Simulation summary

formula	space group	case	functional	remark	result
surface step CH2CH* + O* → C2H2* + OH* on the (321) face of molybdenum	-	-	harmonic transition-state theory on RPBE//rev-vdW-DF2	-	200 °C forward rate constant per site at unit coverages, log10(k/s⁻¹) 1.6; 300 °C forward rate constant per site at unit coverages, log10(k/s⁻¹) 3.7; 400 °C forward rate constant per site at unit coverages, log10(k/s⁻¹) 5.1; common logarithm of the rate constant of the back reaction in s⁻¹ per site, at 300 °C and unit coverages -0.6
amorphous InGaZnO4 cooled from the melt at 270 K/ps	-	Zn atom (neighbours O at 1.94, 2.07 and 2.08 Å; nearest metal In at 2.82 Å; 1.66 Å from the defect) with the most spin in its sphere at an O vacancy holding one H (charge 0; as H on metal; the missing O was bonded to 1 In, 1 Ga and 1 Zn; nearest metals Zn at 1.7 Å, In at 2.1 Å, Ga at 2.5 Å, Zn at 3.2 Å and Zn at 3.5 Å)	DFT-r2SCAN	a learned potential made the glass; this form is never the stable one in HSE06	spin-up minus spin-down s-electron count in the atomic PAW sphere 0.088 electrons; p spin population ρp inside the atom's PAW sphere 0.060 electrons; d contribution to the atomic spin moment inside the PAW sphere 0.000 electrons
Rh adatom on Ru(10-10)	-	-	transition-state theory on PBEsol	the same calculation in r2SCAN+rVV10 missed its lab check on barriers	per-path rate constant for hopping in the lowest-barrier direction at 25 °C 41000 s⁻¹; per-path rate constant for hopping in the lowest-barrier direction at 100 °C 1.8e+06 s⁻¹; per-path rate constant for hopping in the lowest-barrier direction at 250 °C 1.4e+08 s⁻¹; per-path rate constant for hopping in the lowest-barrier direction at 400 °C 1.6e+09 s⁻¹
hydroxylated α-cristobalite SiO2(101) with 4.9 single silanols per nm²	-	reaction O-Zr(C5H5)(NMe2)2* + NH3 → O-Zr(C5H5)(NH2)(NMe2)* + HNMe2 (co-reactant's ligand exchange; following O-H* + ZrCp(NMe2)3 → O-Zr(C5H5)(NMe2)2* + HNMe2; the grafted Zr is bonded to one O of the surface), A = 1.63 nm² per surface cell	HSE06-D3(BJ)//r2SCAN+rVV10	r2SCAN+rVV10 missed its lab check on barriers; a barrierless path may exist; a higher saddle may lie on the way; a lower path may exist; other bonds change too	transition-state energy relative to an intermediate 1.38 eV; ΔETS with reactants at infinite separation as reference -0.01 eV; reverse activation barrier with an intermediate as starting state 0.27 eV; overall barrier height, largest energy difference between any state and a later, higher one, counting desorption 1.57 eV
aqueous conversion of [In(C3H4N2)2(H2O)4]³⁺ (octahedral, singlet, ligand bound by 2 ring N, protonated at ring N ×2) to [In(C3H4N2)2(H2O)5]³⁺ (pentagonal bipyramidal, singlet, ligand bound by 2 ring N, protonated at ring N ×2)	-	balanced by liquid water; ligand, in any protonation state: pyrazole	ωB97M-V/SMD//B3LYP-D4 with no outer waters	not checked against measurements	standard free energy change ΔG° at 25 °C 13.6 kJ mol⁻¹
the gas-phase reaction Ga(NMe2)3 + H2O → Ga(NMe2)2(OH) + HNMe2	-	-	PBE0-D3(BJ)	not checked against measurements; the saddle lies below the separated products; the reactants first form a complex; the barrier from the reactants' complex may be much higher	apparent enthalpy barrier of the single step at 298 K, relative to infinitely separated reactants -24.8 kJ mol⁻¹; entropy of the transition state relative to the separated reactants at 298 K and 1 bar, single step -147 J/(mol K)
180° domain wall parallel to (11-20) in LiI (wurtzite, P6_3mc)	-	armchair 180° wall, a-lattice strained biaxially by -3%, ⊥ Ps	r2SCAN+rVV10	not checked against measurements	σDW 43.8 mJ/m²; ΔE‡ for a one-step displacement of the whole domain wall, per wall area 44.2 mJ/m²; domain-to-domain polarization change, ΔP 49.9 μC/cm2
monoclinic zirconia	-	O-O pair (O_i–O_i), charge +1, spin 1/2, about C1 symmetry, nucleus: O with 1 O at 1.36 Å and 3 Zr at 2.20 to 2.39 Å, 1.36 Å from the atom with the most spin	DFT-HSE06	-	p contribution to the site's PAW-sphere spin magnetisation 0.132 electrons
wurtzite ZnO	P63mc	Ga on Zn's site, charge +1, no free-carrier scattering, 1e20 defects/cm³, averaged over directions	PBEsol (partly with r2SCAN force constants) + T-matrix and Boltzmann transport	the same calculation in r2SCAN missed its lab check on dopants that give free carriers; the defect's scattering is probably a little low	κ_lat at 300 K with the defect modeled as a pure force-constant perturbation 42.5 W/m·K
reaction HI* → H* + I* on Al/Ni-terminated NiAl(110) precovered with 10.7 O per nm²	-	in-plane cell area 0.94 nm²	harmonic transition-state theory on r2SCAN+rVV10//rev-vdW-DF2	the same calculation in rev-vdW-DF2 missed its lab check on clean surfaces' barriers; the surface itself rearranges; any barrier to entering the layer is left out; the saddle is mainly another motion than the bond's breaking	common logarithm of the reaction probability per surface collision from the gas phase at 300 °C, layer blocking not included 0.0
initially bare Ge(100), with buckled dimers (p(2×2)), after adsorbing 1.6 F per nm²	-	reaction 1/2 F2(g) → F(surface), 1.28 nm² cell	r2SCAN+rVV10	this method missed its lab check on metals	average reaction energy from zero to this coverage -3.81 eV
the reaction Co(iPr-amd)* + O* → Co(CH3CH(CH2)NC(CH3)NCH(CH3)CH3)* + OH* on Co(0001)	-	iPr-amd: N,N'-diisopropylacetamidinate	rev-vdW-DF2	this method missed its lab check	activation energy Ea (reference: reactants adsorbed separately) 1.52 eV